Calculated properties

According to hybrid DFT (HSE06), GeNb2Te4 (P21/c) has a calculated direct band gap of 0.48 eV, a bandgap calculated with spin–orbit coupling (SOC) of 0.22 eV and a calculated smallest direct gap including spin–orbit coupling (SOC) of 0.45 eV.

At the hybrid DFT (HSE06) level, YAuGeS3 (Cmcm) shows a calculated direct band gap of 1.39 eV, a bandgap calculated with spin–orbit coupling (SOC) of 1.33 eV and a calculated smallest direct gap including spin–orbit coupling (SOC) of 1.37 eV.

At the hybrid DFT (HSE06) level, BLaO5Te (Pbca) shows a calculated direct band gap of 5.37 eV, a bandgap calculated with spin–orbit coupling (SOC) of 5.33 eV and a calculated smallest direct gap including spin–orbit coupling (SOC) of 5.33 eV.

At the r²SCAN+rVV10 level, Br6IrLiNa2 (R3) shows a calculated direct band gap of 2.32 eV and a bandgap calculated with spin–orbit coupling (SOC) of 2.13 eV.

At the hybrid DFT (HSE06) level, C24H22CoN8O4S2 (P-1) shows a calculated direct band gap of 3.10 eV.

According to hybrid DFT (HSE06), CrH2C4PO4 (Cmce) has a calculated direct band gap of 3.14 eV and a bandgap calculated with spin–orbit coupling (SOC) of 3.14 eV.

According to hybrid DFT (HSE06), antiperovskite rubidium auride oxide has a calculated direct band gap of 1.08 eV, a bandgap calculated with spin–orbit coupling (SOC) of 0.94 eV and a calculated smallest direct gap including spin–orbit coupling (SOC) of 1.03 eV.

According to hybrid DFT (HSE06), FeSb3(PO4)4 (Pm) has a calculated direct band gap of 1.90 eV and a bandgap calculated with spin–orbit coupling (SOC) of 1.89 eV.

According to DFT (r2SCAN), AcNOYb (Pca21) has a calculated direct band gap of 0.17 eV and a bandgap calculated with spin–orbit coupling (SOC) of 0.00 eV.

At the hybrid DFT (HSE06) level, ordered Ba0.75Ca0.25S (P4/mmm) shows a calculated direct band gap of 3.02 eV and a bandgap calculated with spin–orbit coupling (SOC) of 2.98 eV.

At the hybrid DFT (HSE06) level, NaPtNpO6 (P-31c) shows a calculated direct band gap of 2.13 eV, a bandgap calculated with spin–orbit coupling (SOC) of 1.88 eV and a calculated smallest direct gap including spin–orbit coupling (SOC) of 1.88 eV.

According to hybrid DFT (HSE06), FO3SeY (P21/c) has a calculated direct band gap of 6.01 eV and a bandgap calculated with spin–orbit coupling (SOC) of 5.81 eV.

According to r²SCAN+rVV10, ordered Rb0.5K0.5AuS (Amm2) has a calculated direct band gap of 2.55 eV and a bandgap calculated with spin–orbit coupling (SOC) of 2.15 eV.

According to hybrid DFT (HSE06), Ca2EuIrO6 (R-3) has a calculated direct band gap of 1.34 eV.

According to GW (G0W0 from r²SCAN), orthorhombic lanthanum dititanate (Cmc21) has a calculated direct band gap of 4.95 eV, a VBM quasiparticle weight Z of 0.75, a quasiparticle weight at the conduction band minimum of 0.76, a bandgap calculated with spin–orbit coupling (SOC) of 4.80 eV and a calculated smallest direct gap including spin–orbit coupling (SOC) of 4.93 eV. Experiment gives La2Ti2O7 (P21) an optical gap of 4.0 eV. Experiment gives La2Ti2O7 (monoclinic perovskite, P21) a band gap of 3.8 eV.

At the hybrid DFT (HSE06) level, Pb3O2I2 (Pnma) shows a calculated direct band gap of 3.06 eV, a bandgap calculated with spin–orbit coupling (SOC) of 2.51 eV and a calculated smallest direct gap including spin–orbit coupling (SOC) of 2.74 eV.